Ti<sub>2</sub>Te<sub>3</sub> [C2/m], (001)-oriented surface, 17.3 Å thick film by HSE06 => electron affinity χ 4.25 eV